crystal  space group  method  remark  net magnetization [Bohr magnetons per atom]
V₂MoSe₄Te₂  P-6m2, #187  rev-vdW-DF2  -  0.19
VSn₂S₄Se₂  P-3m1, #164  HSE06+D3(BJ)  -  0.11
CoNiCu  P4/nmm, #129  vdW-DF-cx  -  0.70
Cu4CoSn2S7  C2  HSE06  not the ground state  0.21